Calculated properties

r2SCAN run on Hf₂Cu₂Be₁₅ [R3̄m] finished: Cu quadrupolar coupling magnitude = 15.7 MHz, highest Cu NQR frequency = 7.83 MHz
r2SCAN run on LaCoRuP₂ [I4̄m2] finished: Co quadrupolar coupling magnitude = 11.0 MHz, highest Co NQR frequency = 2.35 MHz, Ru-site V_zz = 0.91 ×10²¹ V/m², asymmetry parameter η of the Ru EFG tensor = 0.00, Ru quadrupolar coupling magnitude = 10.1 MHz, highest Ru NQR frequency = 3.03 MHz
r2SCAN run on CaMnGe₃ [P6₃/mmc] finished: Mn quadrupolar coupling magnitude = 16.9 MHz, highest Mn NQR frequency = 5.08 MHz, Ge-site V_zz = 1.77 ×10²¹ V/m², asymmetry parameter η of the Ge EFG tensor = 0.05, Ge quadrupolar coupling magnitude = 8.38 MHz, highest Ge NQR frequency = 1.40 MHz
r2SCAN run on LaPt₄CuGa₂ [R3̄m] finished: Cu quadrupolar coupling magnitude = 3.50 MHz, highest Cu NQR frequency = 1.75 MHz, Ga-site V_zz = 6.09 ×10²¹ V/m², asymmetry parameter η of the Ga EFG tensor = 0.00, Ga quadrupolar coupling magnitude = 25.2 MHz, highest Ga NQR frequency = 12.6 MHz
r²SCAN+U run on MgMnO(AsO₄) [P2₁2₁2₁] finished: Mn quadrupolar coupling magnitude = 10.8 MHz, highest Mn NQR frequency = 2.94 MHz, As-site V_zz = 6.35 ×10²¹ V/m², asymmetry parameter η of the As EFG tensor = 0.74, As quadrupolar coupling magnitude = 47.7 MHz, highest As NQR frequency = 25.9 MHz
r2SCAN run on K₂ThF₇ [C2/c] finished: Th quadrupolar coupling magnitude = 2849 MHz, highest Th NQR frequency = 766 MHz
r2SCAN run on La₃Mg₂Ga [P3̄m1] finished: Ga quadrupolar coupling magnitude = 0.635 MHz, highest Ga NQR frequency = 0.317 MHz
r2SCAN run on LaPd₂Cu₃ [P6/mmm] finished: Pd quadrupolar coupling magnitude = 137 MHz, highest Pd NQR frequency = 41.1 MHz, Cu-site V_zz = 5.29 ×10²¹ V/m², asymmetry parameter η of the Cu EFG tensor = 0.52, Cu quadrupolar coupling magnitude = 28.1 MHz, highest Cu NQR frequency = 14.7 MHz